First-principles data

compound, space group, method, result
TiBeKS₃, No. 63, r2SCAN, mean K Bader volume 20.5 Å^3; mean Be Bader volume 2.0 Å^3; mean Ti Bader volume 9.7 Å^3; mean S Bader volume 29.7 Å^3
SnThCs₂Te₄, No. 10, r²SCAN+rVV10, mean Cs Bader volume 41.0 Å^3; mean Th Bader volume 24.7 Å^3; mean Sn Bader volume 26.7 Å^3; mean Te Bader volume 49.0 Å^3
TbBr, R-3m, r²SCAN+rVV10, mean Tb Bader volume 26.9 Å^3; mean Br Bader volume 33.8 Å^3
MnSbO4, Cmmm, r²SCAN+U, mean Mn Bader volume 8.1 Å^3; mean Sb Bader volume 8.9 Å^3; mean O Bader volume 12.8 Å^3
Sr₂Li₂AsP, No. 187, r2SCAN, mean Li Bader volume 3.9 Å^3; mean Sr Bader volume 20.3 Å^3; mean As Bader volume 45.8 Å^3; mean P Bader volume 43.9 Å^3
ordered Hf₀.₅Ti₀.₅S₂, No. 10, r²SCAN+rVV10, mean Hf Bader volume 11.8 Å^3; mean Ti Bader volume 8.8 Å^3; mean S Bader volume 26.1 Å^3
GaNbRh₂, No. 139, r2SCAN, mean Rh Bader volume 16.8 Å^3; mean Nb Bader volume 12.6 Å^3; mean Ga Bader volume 12.6 Å^3
ZnNi₂Sc₂, No. 71, r2SCAN, mean Sc Bader volume 11.5 Å^3; mean Ni Bader volume 18.9 Å^3; mean Zn Bader volume 17.6 Å^3
Sn₈RuLa₄, No. 25, r2SCAN, mean La Bader volume 24.3 Å^3; mean Ru Bader volume 22.9 Å^3; mean Sn Bader volume 31.3 Å^3
Sr2CaWO6, P21/c, r2SCAN, mean Sr Bader volume 16.6 Å^3; mean Ca Bader volume 11.1 Å^3; mean W Bader volume 8.5 Å^3; mean O Bader volume 14.3 Å^3
Ti₂Ba₃O₆, No. 139, r²SCAN+U, mean Ba Bader volume 23.3 Å^3; mean Ti Bader volume 10.8 Å^3; mean O Bader volume 13.8 Å^3
In₂ZnPt₂PdTi₃, No. 38, r2SCAN, mean Ti Bader volume 11.0 Å^3; mean Pd Bader volume 19.1 Å^3; mean Pt Bader volume 23.2 Å^3; mean Zn Bader volume 13.9 Å^3; mean In Bader volume 18.5 Å^3
ordered Sr₀.₅Ca₀.₅Pd, No. 38, r2SCAN, mean Sr Bader volume 20.0 Å^3; mean Ca Bader volume 15.4 Å^3; mean Pd Bader volume 32.7 Å^3
Mn₁₂Sc₂Si₇, No. 174, r2SCAN, mean Sc Bader volume 11.1 Å^3; mean Mn Bader volume 12.5 Å^3; mean Si Bader volume 17.8 Å^3
ordered NiGa₀.₇₅Al₀.₂₅, No. 146, r2SCAN, mean Ni Bader volume 13.6 Å^3; mean Ga Bader volume 12.3 Å^3; mean Al Bader volume 6.0 Å^3
Ba6ZnIn3, P21/m, r2SCAN, mean Ba Bader volume 34.7 Å^3; mean Zn Bader volume 44.3 Å^3; mean In Bader volume 49.7 Å^3
PtY₆Te₅, No. 12, r²SCAN+rVV10, mean Y Bader volume 16.8 Å^3; mean Pt Bader volume 39.9 Å^3; mean Te Bader volume 41.5 Å^3
Li4AlIrO6, C2, r2SCAN, mean Li Bader volume 2.9 Å^3; mean Al Bader volume 3.1 Å^3; mean Ir Bader volume 11.2 Å^3; mean O Bader volume 12.9 Å^3
Ni₃OF₅, No. 6, r²SCAN+U, mean Ni Bader volume 8.6 Å^3; mean O Bader volume 12.5 Å^3; mean F Bader volume 12.2 Å^3
In9GaBi2, P4/mmm, r2SCAN, mean In Bader volume 26.2 Å^3; mean Ga Bader volume 23.0 Å^3; mean Bi Bader volume 32.6 Å^3
C8H2O4F4·2H2O, P21/c, r²SCAN+rVV10, mean C Bader volume 7.6 Å^3; mean H Bader volume 1.6 Å^3; mean O Bader volume 16.5 Å^3; mean F Bader volume 14.5 Å^3
MnCl3F4, P-1, r²SCAN+rVV10, mean Mn Bader volume 6.6 Å^3; mean Cl Bader volume 27.0 Å^3; mean F Bader volume 14.5 Å^3
Ag₂Pd₆Ni, No. 69, r2SCAN, mean Ni Bader volume 11.7 Å^3; mean Pd Bader volume 15.6 Å^3; mean Ag Bader volume 15.0 Å^3
K4Ge9O20, I41/a, r2SCAN, mean K Bader volume 20.3 Å^3; mean Ge Bader volume 7.1 Å^3; mean O Bader volume 16.0 Å^3